First-principles data

According to DFT (r2SCAN), Ga2YCa (P4/mmm) has an energy of formation of -0.6 eV per atom.

According to r²SCAN+rVV10, ZnAl2Te4 (zinc aluminum telluride) (P-42m) has an energy of formation of -0.5 eV per atom.

According to r²SCAN+rVV10, BiSn2CoLa (P4/mmm) has an energy of formation of -0.4 eV per atom.

At the DFT (r2SCAN) level, BaPdCm2O5 (P4/mbm) shows an energy of formation of -2.8 eV per atom.

According to DFT (r2SCAN), TiRuAs (Pnma) has an energy of formation of -0.8 eV per atom.

At the DFT (r2SCAN) level, Y6RuRh5 (Cmmm) shows an energy of formation of -0.8 eV per atom.

According to DFT (r2SCAN), Au6Cu5V (Immm) has an energy of formation of 0.0 eV per atom.

According to DFT (r2SCAN), LiAgN2O6 (C2/c) has an energy of formation of -0.6 eV per atom.

At the DFT (r2SCAN) level, Ga5AgLa (P4/mmm) shows an energy of formation of -0.3 eV per atom.

At the DFT (r2SCAN) level, IrGaLi4O6 (C2) shows an energy of formation of -1.8 eV per atom.

At the DFT (r2SCAN) level, Ni4CaAs2 (P4_2/mnm) shows an energy of formation of -0.5 eV per atom.

According to r²SCAN+rVV10, SnPbK2Br6 (R3) has an energy of formation of -1.3 eV per atom.

According to r²SCAN+U+rVV10, MnInSnCl5 (C2/c) has an energy of formation of -1.2 eV per atom.

At the DFT (r2SCAN) level, AuNi4La2P3 (P-4m2) shows an energy of formation of -0.9 eV per atom.

According to r²SCAN+rVV10, PbCa2I6 (R-3m) has an energy of formation of -1.5 eV per atom.

At the r²SCAN+U level, Rb2V3MoF12 (R-3m) shows an energy of formation of -3.1 eV per atom.